DFT results

Within DFT-PBEsol, Co3Ti5 (P4/mmm, tetragonal) (P = 3 GPa) is found to have a magnetic moment of 0.1 μB/atom.
Mn2Pt5Co (P3m1) (+3% biaxial strain in the (0001) plane, other dimensions held) was studied in DFT-r2SCAN, where its magnetic moment equals 1.4 μB/atom.
CoPd5 (Cmmm, orthorhombic) was studied in PBEsol+SOC, where its magnetic moment equals 0.6 μB/atom.
Within DFT-r2SCAN, MnMoO6Sc2 (R3, rhombohedral) is found to have a magnetic moment of 0.7 μB/atom.
Within r2SCAN-L, Co2Ni3Pt5 (C2/m, monoclinic) is found to have a magnetic moment of 0.8 μB/atom.
Within DFT-PBEsol, NpSi3 (P4/mmm, tetragonal) (biaxially strained by +2.4% in the (001) plane) is found to have a magnetic moment of 0.0 μB/atom.
Within r2SCAN+rVV10, F2MnS6 (C2/m, monoclinic) (spins antiparallel between neighbouring (010) planes) is found to have a magnetic moment of 0.0 μB/atom.
Ag2EuSi2 (I4/mmm, tetragonal) (biaxially strained by -1.6% in the (110) plane) was studied in DFT-PBEsol, where its magnetic moment equals 1.3 μB/atom.
FrMnSb (P4/nmm, tetragonal) was studied in DFT-HSE06, where its magnetic moment equals 0.0 μB/atom.
CuHfF6 (R-3) was studied in DFT-r2SCAN, where its magnetic moment equals 0.1 μB/atom.
Co3Ni3GeSi5 (Pmm2) (-1.5% biaxial strain in the (001) plane, other dimensions held) was studied in DFT-PBEsol, where its magnetic moment equals 0.1 μB/atom.
GdMoO4 (I41/amd, tetragonal) was studied in r2SCAN+SOC, where its magnetic moment equals 1.3 μB/atom.
Within DFT-r2SCAN, Ag2Mn2Se6Ti (P-31m, trigonal) is found to have a magnetic moment of 0.7 μB/atom.
BaCo2Ge (P63/mmc, hexagonal) (P = 6 GPa) was studied in DFT-HSE06 (remark: doubtful), where its magnetic moment equals 0.9 μB/atom.
Mg5ScTi4 (P4/mmm, tetragonal) was studied in DFT-PBEsol, where its magnetic moment equals 0.3 μB/atom.
Within DFT-PBEsol, Ti3RuCoCu (I4/mmm) (-0.75% biaxial strain in the (001) plane) is found to have a magnetic moment of 0.1 μB/atom.